Simulation summary

## Ba2Sc2O5 (barium scandium oxide) (C2/m), at the lattice parameters of Ba2In2O5
r2SCAN results
nearest-neighbor distance averaged over all atoms: 2.148 angstrom
mean Sc-site bond distance (CN = 5): 2.103 angstrom